Calculated properties

Calculations on TaAg₃Se₃S in R3m with r2SCAN+rVV10 and r2SCAN yield an electron Fröhlich coupling constant of 0.231, an electron polaron binding energy of 6.1 meV, an electron effective mass including polaronic renormalisation of 0.59 m_e, a Fröhlich α (holes) of 0.255, a polaronic binding energy of a hole of 6.8 meV and a polaron-renormalized hole effective mass of 0.72 m_e.